First-principles data

| formula | system | functional | remark | infrared intensity per cell for polarization perpendicular to the surface [km/mol] |
|---|---|---|---|---|
| H-terminated Si(100)-(2×1) (one H per dimer atom) | band of the skeletal bend at CH bonded to two C and Hf (mixed with the skeletal bend at Hf bonded to five C, two N and Si; bend of CH bonded to two C and Hf; 2 modes per cell) at the reacting site after the step Si-H* + HfCp(NMe2)3 → Si-Hf(C5H5)(NMe2)2* + HNMe2, 1.2 nm² cell | r2SCAN+rVV10 | not checked against measurements; this method's intensities are noisy on Si and Ge, and weak ones by twofold or more; the product may have lower forms | 0.0 |